{"formula": "Al2Cu3Ta", "sg": "#123", "xc": "SevenNet-0 (machine-learned potential)", "remark": "doubtful: it relaxed to a cell whose proportions differ from the given one's by over 8%", "atomic volume [Å3/atom]": 13.9}
{"formula": "LiPt2Ru", "sg": "#123", "case": "cell parameters taken from RuPt2Au", "xc": "LAK", "density of states within about 0.2 eV of the Fermi energy [states/eV per atom]": 0.912, "mean Fermi velocity ⟨v_F⟩ [10⁵ m/s]": 4.090}
{"formula": "La2BiO2", "sg": "I4/mmm", "case": "+1.6% biaxial strain in the (001) plane, other dimensions held", "xc": "HSE", "theoretical E_gap [eV]": 0.00}
{"formula": "Zr2TiNb6", "sg": "Fmmm", "case": "at 3 GPa", "xc": "r2SCAN+D3(BJ)", "density of states within about 0.2 eV of the Fermi energy [states/eV per atom]": 1.478}
{"formula": "Sn2Mn2Ca", "sg": "#139", "case": "cell parameters taken from BaMn2Sn2", "xc": "PBEsol+SOC", "density of states within about 0.2 eV of the Fermi energy [states/eV per atom]": 0.449, "highest spin moment of any atom [Bohr magnetons]": 3.546, "maximum absolute local orbital moment [Bohr magnetons]": 0.030}
{"formula": "CaMg2BN3", "sg": "#194", "case": "-1% (0001) biaxial strain", "xc": "optB88-vdW", "atomic volume [Å3/atom]": 14.4}
{"formula": "HfTeH2", "sg": "#160", "xc": "GGA-PBEsol", "remark": "without LO-TO splitting", "highest phonon wavenumber at q = 0 (without LO–TO splitting) [cm^-1]": 1296}
{"formula": "LiScSe2", "sg": "R-3m", "xc": "PET-OMAD-S (machine-learned potential)", "lowest optical-branch frequency at the BZ center (negative for an imaginary mode) [cm^-1]": 126.2, "lattice thermal conductivity (κ_xx + κ_yy + κ_zz)/3 at 300 K [W/mK]": 3.537, "lattice thermal conductivity κ_⊥ (normal to c) at 300 K [W/mK]": 4.391, "κ_ph ∥ c at 300 K [W/mK]": 1.831, "average κ_L at 300 K (isotopically pure) [W/mK]": 3.608}